crystal	symmetry	theory	mean Bader charge (Rb) [e]	mean Bader charge (Cu) [e]	mean Bader charge (Ru) [e]	mean Bader charge (F) [e]
RbCuRuF6	C2/c	r2SCAN	0.94	1.38	1.85	-0.69